Formula & Space group & System & Method & Remark & Result \\
\hline
tetragonal ordered YHg$_{0.75}$Zn$_{0.25}$ & P4/mmm & at p = 8 GPa & MACE-MPA-0 (machine-learned potential) & - & cell volume per atom 23 Å3/atom \\
Pb4Hg2Se4TeS & Cm & on the lattice of Cd4Hg2Se4TeS & r2SCAN & - & average nearest-neighbor distance ⟨d$_{NN}$⟩ 2.850 Å; avg. NN distance at the Pb site (4 neighbors) 3.021 Å \\
hexagonal Ga$_{3}$NiRh$_{2}$Zr$_{3}$ & P$\bar{6}$2m & - & LDA & - & computed electronic band gap 0.0 eV \\
ZrIrBi & F-43m & - & PBEsol & - & m$_{e}$* 0.08 m_e \\
cubic GaYF$_{6}$ & Fm$\bar{3}$m & +1% isotropic strain within the (001) plane & r2SCAN & without LO-TO splitting & ω$_{max}$(Γ) 636 cm^-1 \\
CdHgTl2Cl2 & P-4m2 & - & r2SCAN & - & cell volume per atom 30 Å3/atom \\
rhombohedral TlKI$_{2}$ & R3m & +1.5% uniaxial strain parallel to [11$\bar{2}$0] & PBEsol & without LO-TO splitting & ω$_{max}$(Γ) 109 cm^-1 \\
ErPtBi & F-43m & -1% biaxial strain in the (001) plane & PBEsol & - & cell volume per atom 24 Å3/atom \\
rhombohedral ScSb$_{3}$Se$_{2}$Te$_{4}$ & R3m & - & LDA & doubtful: it includes the strain energy of another functional's geometry & formation energy -0.5 eV atom⁻¹ \\
rhombohedral ordered MgS$_{0.8}$Se$_{0.2}$ & R3m & - & HSE03 & - & computed electronic band gap 3.5 eV \\
SrSnHgO2Cl2 & Cm & - & HSE06 & - & computed electronic band gap 3.3 eV \\
rhombohedral ScCsSeTe & R3m & in the unit cell of CsYSeTe & rSCAN & - & computed electronic band gap 1.6 eV \\
orthorhombic GaZn$_{2}$InSr & Imm2 & - & PBEsol & - & compression modulus 56 GPa \\
trigonal In$_{5}$AlAs$_{3}$Bi$_{3}$ & P3m1 & ε = -3% along [11$\bar{2}$0], all other strain components zero & PET-OMat-S+D3(BJ) (machine-learned potential) & without LO-TO splitting & ω$_{max}$(Γ) 349 cm^-1 \\
cubic cesium hexachloropalladate(IV) & Fm$\bar{3}$m & - & PBEsol & - & computed minimum direct band gap 1.421 eV \\
InGa4As2Sb3 & R3m & +0.75% uniaxial strain along [0001] & PBEsol & without LO-TO splitting & ω$_{max}$(Γ) 247 cm^-1 \\
trigonal VZrI$_{6}$ & P$\bar{3}$1m & at p = 8 GPa & rVV10 & not the ground state & total magnetic moment per atom 0.3 μ_B/atom \\
B3 magnesium selenide & - & +2.4% isotropic strain within the (001) plane & r2SCAN & - & strain energy 4.132 meV per atom; mean in-plane stress (negative in compression) 1.029 GPa \\
orthorhombic ZnCu$_{2}$SiSe$_{2}$Te$_{2}$ & Fmm2 & - & r2SCAN & - & cell volume per atom 24 Å3/atom \\
orthorhombic Cd$_{4}$SSe$_{2}$Te & Pmm2 & - & PBEsol & without LO-TO splitting & ω$_{max}$(Γ) 248 cm^-1 \\
rhombohedral Al$_{3}$In$_{2}$P$_{2}$Sb$_{3}$ & R3m & at p = 0.5 GPa & PBEsol & - & lowest zone-center optical phonon frequency (negative if imaginary) 28.33 cm^-1 \\
orthorhombic Zr$_{3}$SiSe & Cmcm & +2.4% isotropic strain within the (001) plane & HSE06 & - & computed electronic band gap 0.0 eV \\
Rb2NaZrOF5 & I4mm & - & sX-LDA & - & computed electronic band gap 6.8 eV \\
hexagonal copper(III) fluoride & P6$_{3}$22 & - & MACE-MPA-0 (machine-learned potential) & - & lowest zone-center optical phonon frequency (negative if imaginary) 144.3 cm^-1 \\